DFT results

Crystal	Space group	Case	Method	Remark	Valence band maximum below the vacuum level [eV]
triclinic PdSeI2	P-1	(100)-oriented surface, 12.3 Å film	HSE06	-	5.84
monoclinic MnHfO4	P2/c	(010)-oriented surface, 15.4 Å film	HISS	not the ground state	9.33
β-Co2As2O7	C2/m	(110)-oriented surface, 14.9 Å film	r²SCAN	doubtful: the cells may differ in a second way, such as a distortion that only some of them made, so their differences needn't come from the stated change	5.76
hexagonal WN2	P6422	(10-11)-oriented surface, 7.9 Å film	HSE06	-	6.09
ordered SnS1.5Te0.5	-	Bi atom occupying a Sn lattice site (BiSn) (next to 4 S and 2 Te) in a sheet, 1 in 12	HISS	-	6.45
trigonal ZnCd2MgSe4	P3m1	(11-20)-oriented surface, 8.4 Å film	HISS	-	6.86
RbNdS2	R-3m	(11-20) surface, 4.1 Å film	HSEsol	-	5.38
orthorhombic AlLiSe2	Pna21	(010)-oriented surface, 12.4 Å film	optB88-vdW	-	6.21
InCuS2	-	(010) surface slab, about 8 Å thick (on the ordered crystal's own axes), with O for the outermost S	r²SCAN	-	4.79
orthorhombic GaIn2As3	Cmc21	(100)-oriented surface, 8.2 Å film	r²SCAN	-	5.29
ordered Sb2S0.5Te2.5	-	2D slab	HSE06	doubtful	5.11
ReO3-type ZrCaF6	-	(001)-oriented surface, 12.8 Å film	HSE06	-	10.99
monoclinic In2Bi2Sb2Te9	Cm	2D slab, 2 layers	HSE06+D3(BJ)	doubtful	5.33
trigonal Zn3MgSe3Te	P3m1	(11-20)-oriented surface, 8.2 Å film	HSE06	-	6.12
monoclinic NbGaO4	P2/c	(001)-oriented surface, 4.9 Å film	r²SCAN+D3(BJ)-ATM	-	7.33
monoclinic AlGa2P3	C2	(100)-oriented surface, 17.3 Å film	r²SCAN+D4	-	5.67